Compound & Space group & System & Theory & Remark & Largest spin moment on one atom [μB] \\
\hline
CrV2MoO6 & R3 & -2.4% biaxial strain in the (0001) plane & HSE06 hybrid DFT & doubtful & 2.620 \\